When a surface W atom (bonded to H and 10 W; level with the adsorbate-free surface's top heavy atom; one of 4 alike) beside reacted H2S (split into S (on W) and 2 × H (on W)) on clean W(110) surface (surface coverage 0.88 nm⁻²) is calculated with r2SCAN ΔSCF on r2SCAN+rVV10 geometries (remark: its lab check passed, but had no case like this; other products may be lower), the core-level W 4f7/2 binding energy (from the Fermi level, calibrated to one measured line) is 31.20 eV, the core-level W 4f7/2 binding-energy shift (relative to the substrate's own line) is -0.19 eV, the initial-state part of the W 4f7/2 shift (relative to the substrate's own line) is -0.06 eV and the final-state (screening) part of the W 4f7/2 shift (relative to the substrate's own line) is -0.13 eV.